Calculations on the (001) facet of scheelite-type GeO$_{4}$Zr (film 5.3 angstroms in thickness) with optB88-vdW (remark: doubtful: it includes the strain energy of another functional's geometry) yield a γ$_{surf}$ of 1.22 J/m^2.
With HSE06@PBE, we obtain for FH$_{3}$Na$_{4}$ [Pm$\bar{3}$m] a calculated band gap of 4.96 eV.
With GGA-PBEsol, we obtain for the (110) facet of NbTaMo$_{2}$ intermetallic [Fm$\bar{3}$m] (film 4.5 angstroms in thickness) a work function φ of 4.54 eV.
When BN (cubic, F-43m) is measured, the electron affinity is -0.3 eV. With GGA-PBE, we obtain for a 2D slab of BN [Fmm2] (2 monolayers) an EA of 1.62 eV.
Calculations on the (100) surface of C54 TiSi2 [Fddd] (3.6 Å film) with DFT-LDA yield a N(E) within ~0.2 eV of E$_{F}$ of 0.683 states/eV per atom.
With HSE06@PBE, we obtain for GeHf$_{3}$O$_{8}$ [P$\bar{4}$m2] a calculated largest gap near E$_{F}$ of 6.127 eV and a calculated E$_{gap}$ (HOMO-LUMO) of 6.127 eV.
Calculations on C$_{5}$GeSi$_{4}$Sn$_{2}$ [Cm] with GGA-PBE (remark: doubtful: it includes the strain energy of another functional's geometry) yield an enthalpy of formation of 0.40 eV/atom.
Calculations on HfSeTe [P3m1] with PBE+D3(BJ) yield a V/N of 26.5 Å^3/atom.
With GGA-PBE, we obtain for the (100) facet of HfZrO$_{4}$ (hafnium zirconium oxide) [P2$_{1}$] (film 15.1 angstroms in thickness) (remark: doubtful: it includes the strain energy of another functional's geometry) a γ$_{surf}$ of 1.79 J/m^2.
With r²SCAN, we obtain for a V$_\text{Ge}^{0}$ center (next to 2 Ge and 2 Si) in Ge$_{2}$Si$_{3}$Sn [Imm2] (30-atom simulation cell) a calculated E$_{gap}$ (HOMO-LUMO) of 0.000 eV.
With SevenNet-0 (machine-learned potential), we obtain for monoclinic GaInO$_{3}$ an enthalpy of formation of -1.76 eV/atom.
Calculations on the (0001) facet of 4H-Ge (13.3 Å thick hydrogen-passivated film) with PW91 (remark: doubtful: it includes the strain energy of another functional's geometry) yield a surface energy referenced to the bulk and molecular H$_{2}$ of 0.239 J/m^2.